Crystal	System	Theory	Remark	Result
bare Ru(0001) slab	reaction MoOCl4 → MoCl4* + O*, 1.01 nm² cell, gas at 10 Pa	transition-state theory on optB88-vdW//r2SCAN+rVV10	r2SCAN+rVV10 missed its lab check on sticking probabilities; a higher saddle may lie on the way; a lower path may exist; a lower, reacted state exists; with estimated vibrations	log10 of the net rate per site in s⁻¹, ignoring competing reactions (150 °C) 4.2; log10 of the net rate per site in s⁻¹, ignoring competing reactions (250 °C) 4.2; log10 of the net rate per site in s⁻¹, ignoring competing reactions (350 °C) 4.1; log10 of the net rate per site in s⁻¹, ignoring competing reactions (450 °C) 4.1
bare TiN(100)	MoCl5 adsorbed on a full inhibitor layer of 1,2-ethanedithiol (bound by ethanedithiol → C2H5S2* + ½ H2; 3.4 per nm²), less one molecule per cell,, 1.78 nm² cell, gas at 10 Pa	transition-state theory on rev-vdW-DF2//r2SCAN+rVV10	not checked against measurements; the reference layer relaxed to a lower form; with estimated vibrations	log10 of the equilibrium fractional coverage by the intact molecule, ignoring reactions (400 °C) 0.0
Si(110), with one H on each top Si atom	reaction Mo(CO)6 → Mo(CO)5* + CO, 1.25 nm² cell	HSE06-D3(BJ)//r2SCAN+rVV10	r2SCAN+rVV10 missed its lab check on barriers	activation barrier (from the adsorbed state) 1.43 eV; transition-state energy (relative to the separated reactants) 1.00 eV
pristine Mo(110) against GaN(0001) whose top-layer Ga atoms carry OH (75%) or H₂O (25%)	initial uptake of MoF6 with no inhibitor, precursor at 10 Pa	transition-state theory on rev-vdW-DF2//r2SCAN+rVV10 (no better than guessing on published processes)	this method missed its lab check on sticking probabilities; first steps on ideal surfaces, not a film's selectivity; the slab has a lower form; this approach missed its lab check on selectivity; uptake on GaN may be too high; uptake on Mo(110) may be too high	log10 of the uptake rate on Mo(110) over that on GaN (250 °C) 0.0; log10 of the uptake rate on Mo(110) over that on GaN (400 °C) 0.1; log10 of the uptake rate on Mo(110) over that on GaN (550 °C) 0.6
rutile SnO₂(110) with 4.7 nm⁻² terminal OH and 4.7 nm⁻² bridging OH	MoCl5 adsorbed on a full inhibitor layer of (dimethylamino)trimethylsilane (bound by SiMe3(NMe2) + H* → SiC3H9* + C2H7N; 2.3 per nm²), less one molecule per cell,, 1.29 nm² cell	transition-state theory on r2SCAN+rVV10	not checked against measurements; sensitive to the slab's thickness; with estimated vibrations	Arrhenius activation energy of molecular desorption (400 °C) 1.42 eV; log10 of the prefactor of molecular desorption in s⁻¹ (400 °C) 17.6; log10 of the rate constant of molecular desorption in s⁻¹ (250 °C) 3.8; log10 of the rate constant of molecular desorption in s⁻¹ (400 °C) 6.9; log10 of the rate constant of molecular desorption in s⁻¹ (550 °C) 8.9
bare β-Mo2N(001)	MoO2Cl2 adsorbed, 1.44 nm² cell, gas at 10 Pa	transition-state theory on r2SCAN+rVV10	not checked against measurements; r2SCAN+rVV10's magnetism here may be an artefact; the slab has a lower form	log10 of the equilibrium fractional coverage by the intact molecule, ignoring reactions (250 °C) 0.0
bare W(110) slab	H2O adsorbed on a full inhibitor layer of butanethiol (bound by BuSH → C4H9S* + ½ H2; 6.1 per nm²), 1.48 nm² cell, gas at 10 Pa	transition-state theory on r2SCAN+rVV10	this method missed its lab check on layers' densities and losses; includes a rearrangement of the surface	log10 of the equilibrium fractional coverage by the intact molecule, ignoring reactions (250 °C) -11.9
non-crystalline Al₂O₃ with an areal fluorine density of 7.2 atoms nm⁻²	reaction MoCl5 → MoCl4* + Cl*, 1.11 nm² cell	HSE06-D3(BJ)//r2SCAN+rVV10	not checked against measurements; one patch of a glass that a learned potential made; the slab has a lower form	reaction energy (from the separated reactants to the adsorbed products) -1.30 eV
Si₀.₅Ge₀.₅(100)-(2×1) with the dangling bond of each dimer atom saturated by one H	reaction Ge-H* + PH2(tBu) → Ge-PH2* + isobutane (PH2(tBu) = (tert-butyl)phosphine), 1.22 nm² cell	ωB97M-V//r2SCAN+rVV10	r2SCAN+rVV10 missed its lab check on barriers; a lower path may exist; a structure isn't fully relaxed; its electronic state is in doubt; one random arrangement of the alloy	activation barrier (from the adsorbed state) 3.46 eV; transition-state energy (relative to the separated reactants) 3.00 eV
methylated amorphous SiO2 (a model of SiOCH), with 2.8 Si-CH3 and 1.4 OH per nm², carrying the product of O-H* + Ru(acac)2(CO)2 → O-Ru(acac)(CO)2* + Hacac	reaction Ru(acac)(CO)2* + H2 → RuH(CO)2* + Hacac, 1.45 nm² cell	ωB97M-V//r2SCAN+rVV10	not checked against measurements; one patch of a glass that a learned potential made; the slab may have a lower form	activation barrier (from the adsorbed state) 0.96 eV; transition-state energy (relative to the separated reactants) 0.43 eV; reaction energy (from the separated reactants to the adsorbed products) -0.78 eV; reaction energy (from the separated reactants to the separated products) 0.79 eV; reaction energy (from the separated reactants to the separated products, with the surface annealed) 0.66 eV; desorption energy of the gaseous product 1.57 eV
bare Cu(111) slab	HfCl4 adsorbed on a full inhibitor layer of phenol (bound by phenol → C6H5O* + ½ H2; 4.7 per nm²), 1.48 nm² cell	r2SCAN+rVV10	not checked against measurements	molecular adsorption energy (negative if bound) -0.39 eV
Cu2O(100) with 5.6 bridging OH per nm² (a model of copper's native oxide), carrying the product of O-H* + RuCpEt(CO)2 → O-RuEt(CO)2* + CpH	reaction RuEt(CO)2* + H2 → RuH(CO)2* + C2H6, 1.43 nm² cell, gas at 10 Pa	transition-state theory on HSE06-D3(BJ)//r2SCAN+rVV10	not checked against measurements; its electronic state is in doubt; the path was followed in a higher electronic state; the precursor's own reaction is doubtful	Arrhenius activation energy of desorption of the gaseous product (250 °C) 0.26 eV; log10 of the rate constant of desorption of the gaseous product in s⁻¹ (250 °C) 11.7